GGA-PBEsol run on VTaC2 in R-3m, #166, (10-10) facet, 5.3 Å film (remark: doubtful: it includes the strain energy of another functional's geometry) finished: surface energy σ = 3.59 J/m2
DFT-LDA run on β-AlNi, (110) facet, 22.5 Å film (remark: doubtful: it includes the strain energy of another functional's geometry) finished: surface energy σ = 2.10 J/m2
WC run on CsCl-type VMn, (110) facet, 10.2 Å film (remark: doubtful: it includes the strain energy of another functional's geometry) finished: surface energy σ = 3.41 J/m2
GGA-PBEsol run on Pb2SSe in C2/m, #12, (010) facet, 10.5 Å film (remark: doubtful: it includes the strain energy of another functional's geometry) finished: surface energy σ = 0.59 J/m2
GGA-PBE run on InAlAsSb in R3m, #160, (11-20) facet, 4.4 Å film finished: surface energy σ = 0.40 J/m2
PBEsol+D3(BJ) run on AlN in F-43m, #216, (110) facet, 10.8 Å film (remark: doubtful: it includes the strain energy of another functional's geometry) finished: surface energy σ = 2.86 J/m2
GGA-PBEsol run on Hf2ZrC3 in P-3m1, (10-10) surface, 11.3 Å film finished: surface energy σ = 4.20 J/m2
GGA-PBE run on TaW in Cmmm, #65, (010) facet, 9.2 Å film finished: surface energy σ = 2.71 J/m2